| crystal | symmetry | case | theory | remark | result |
|---|---|---|---|---|---|
| Ni7B3 | P6_3mc | neutral vacancy on the Ni sublattice (site 3 of 3), 40-site supercell, μ_B at the B-rich limit | DFT (r2SCAN) | - | defect formation enthalpy ΔHf 1.03 eV |
| In2SeS | Pmn21 | - | vdW-DF3-opt1 | doubtful: it includes the strain energy of another functional's geometry | formation enthalpy -0.55 eV per atom |